Calculated properties

With r²SCAN, we obtain for Pt5Pd6Mn [No. 65] a nearest neighbours (Pd–Pt) of 2.71 Å, a nearest neighbours (Mn–Pd) of 2.74 Å, a nearest neighbours (Mn–Pt) of 2.74 Å and a nearest neighbours (Pt–Pt) of 2.75 Å.
With r2SCAN+rVV10, we obtain for half-Heusler lanthanum platinum bismuthide [No. 216] a nearest neighbours (La–Pt) of 2.99 Å and a nearest neighbours (Pt–Bi) of 2.99 Å.
Calculations on WNa3N3 [No. 9] with r²SCAN yield a nearest neighbours (W–N) of 1.81 Å and a nearest neighbours (Na–N) of 2.34 Å.
With r²SCAN, we obtain for WUB4 [No. 55] a nearest neighbours (B–B) of 1.76 Å, a nearest neighbours (W–B) of 2.35 Å and a nearest neighbours (U–B) of 2.67 Å.
Calculations on Ti2ZrC3 [No. 164] with r²SCAN yield a nearest neighbours (Ti–C) of 2.20 Å and a nearest neighbours (Zr–C) of 2.30 Å.
Calculations on Zn5La4Ge6 [No. 36] with r²SCAN yield a nearest neighbours (Zn–Ge) of 2.50 Å, a nearest neighbours (Ge–Ge) of 2.53 Å and a nearest neighbours (La–Ge) of 3.01 Å.
With r²SCAN, we obtain for Zn6NbMg [No. 123] a nearest neighbours (Nb–Zn) of 2.76 Å, a nearest neighbours (Zn–Zn) of 2.76 Å and a nearest neighbours (Mg–Zn) of 2.79 Å.
With r2SCAN+rVV10, we obtain for Cu2AgRb3Br8 [No. 164] a nearest neighbours (Cu–Br) of 2.29 Å, a nearest neighbours (Ag–Br) of 2.73 Å and a nearest neighbours (Rb–Br) of 3.27 Å.
Calculations on Zn2Pt2ScLa [No. 164] with r²SCAN yield a nearest neighbours (Pt–Zn) of 2.55 Å, a nearest neighbours (Sc–Zn) of 2.89 Å and a nearest neighbours (La–Pt) of 3.27 Å.
With r²SCAN, we obtain for Cu5S4 [No. 121] a nearest neighbours (Cu–S) of 2.26 Å.
Calculations on Sc2Zn3Al [P63/mmc] with r²SCAN yield a nearest neighbours (Zn–Zn) of 2.53 Å, a nearest neighbours (Zn–Al) of 2.63 Å and a nearest neighbours (Sc–Zn) of 3.01 Å.
Calculations on iron(II) selenate [No. 62] with r2SCAN+U yield a nearest neighbours (Se–O) of 1.64 Å and a nearest neighbours (Fe–O) of 2.02 Å.
Calculations on VO(PO4) [P21/c] with r²SCAN yield a nearest neighbours (P–O) of 1.52 Å and a nearest neighbours (V–O) of 1.57 Å.
With r2SCAN+U, we obtain for IrRuNiBa3O9 [No. 164] a nearest neighbours (Ru–O) of 1.90 Å, a nearest neighbours (Ir–O) of 1.94 Å, a nearest neighbours (Ni–O) of 2.07 Å and a nearest neighbours (Ba–O) of 2.88 Å.
With r²SCAN, we obtain for CuFeLa2C [No. 123] a nearest neighbours (Fe–C) of 1.87 Å, a nearest neighbours (La–C) of 2.66 Å and a nearest neighbours (La–Cu) of 3.25 Å.
Calculations on KCs2Sb2 [No. 15] with r2SCAN+rVV10 yield a nearest neighbours (Sb–Sb) of 2.78 Å, a nearest neighbours (K–Sb) of 3.60 Å and a nearest neighbours (Cs–Sb) of 3.91 Å.
Calculations on AgCeAs2 [No. 129] with r²SCAN yield a nearest neighbours (Ag–As) of 2.77 Å, a nearest neighbours (As–As) of 2.87 Å and a nearest neighbours (Ce–As) of 3.04 Å.
With r2SCAN+rVV10, we obtain for CeRbBr5 [No. 15] a nearest neighbours (Ce–Br) of 2.71 Å and a nearest neighbours (Rb–Br) of 3.42 Å.
Calculations on Ti2O3F [No. 31] with r2SCAN+U yield a nearest neighbours (Ti–O) of 1.86 Å and a nearest neighbours (Ti–F) of 2.11 Å.
With r2SCAN+rVV10, we obtain for Ba2Sn3Bi2 [C2/m] a nearest neighbours (Sn–Sn) of 2.94 Å, a nearest neighbours (Sn–Bi) of 3.10 Å and a nearest neighbours (Ba–Bi) of 3.53 Å.
With r²SCAN, we obtain for Zn3Au4Mn [No. 123] a nearest neighbours (Au–Zn) of 2.72 Å and a nearest neighbours (Mn–Au) of 2.78 Å.
With r²SCAN, we obtain for HfGe [No. 194] a nearest neighbours (Hf–Ge) of 2.71 Å.
With r²SCAN, we obtain for disodium hydrogen phosphate [No. 4] a nearest neighbours (H–O) of 1.03 Å, a nearest neighbours (P–O) of 1.51 Å and a nearest neighbours (Na–O) of 2.27 Å.
With r2SCAN+rVV10, we obtain for MnSr2GeSe5 [No. 36] a nearest neighbours (Ge–Se) of 2.34 Å, a nearest neighbours (Mn–Se) of 2.52 Å and a nearest neighbours (Sr–Se) of 3.02 Å.
With r²SCAN, we obtain for Mn5GeSi2 [No. 38] a nearest neighbours (Mn–Mn) of 2.41 Å, a nearest neighbours (Mn–Si) of 2.42 Å and a nearest neighbours (Mn–Ge) of 2.45 Å.
Calculations on Na5K3Cl8 [No. 166] with r2SCAN+rVV10 yield a nearest neighbours (Na–Cl) of 2.80 Å and a nearest neighbours (K–Cl) of 3.03 Å.
With r²SCAN, we obtain for PdMgLa4 [No. 216] a nearest neighbours (La–Pd) of 2.99 Å, a nearest neighbours (Mg–Mg) of 3.21 Å and a nearest neighbours (La–Mg) of 3.54 Å.
Calculations on SnAgSc [No. 216] with r²SCAN yield a nearest neighbours (Ag–Sn) of 2.81 Å and a nearest neighbours (Sc–Ag) of 2.81 Å.
With r²SCAN, we obtain for Pt4Pd5Fe4 [No. 87] a nearest neighbours (Fe–Pd) of 2.62 Å and a nearest neighbours (Fe–Pt) of 2.62 Å.
Calculations on La2Ni3PdSb4 [P-4m2] with r²SCAN yield a nearest neighbours (Ni–Sb) of 2.52 Å, a nearest neighbours (Pd–Sb) of 2.65 Å and a nearest neighbours (La–Ni) of 3.35 Å.
Calculations on orthorhombic MgCsH3 with r²SCAN yield a nearest neighbours (Mg–H) of 1.86 Å and a nearest neighbours (Cs–H) of 3.09 Å.
With r²SCAN, we obtain for Cs2CeAs2O8 [No. 141] a nearest neighbours (As–O) of 1.69 Å, a nearest neighbours (Ce–O) of 2.32 Å and a nearest neighbours (Cs–O) of 2.98 Å.